DFT results

1. YRh2Sn4 in Pnma: DFT (r2SCAN) n(Y 4d) per atom summed over filled states 2.3, barycentre of the filled part of the Y 4d band referenced to the Fermi energy -2.88 eV, n(Rh 4d) per atom summed over filled states 8.5, barycentre of the filled part of the Rh 4d band referenced to the Fermi energy -2.85 eV, n(Sn 5s) per atom summed over filled states 1.4, barycentre of the filled part of the Sn 5s band referenced to the Fermi energy -7.96 eV